* tetragonal TaAs (tantalum arsenide) [I4_1md, tetragonal], suspended (001)-oriented film, 1.17 nm in thickness,, 8 atomic layers, unlike faces with the top one Ta-terminated, with 8.4 F atoms/nm² adsorbed in an ordered layer on the top face: r²SCAN height of F above the film's highest atom 1.87 Å, shortest distance from adsorbed F to Ta 1.87 Å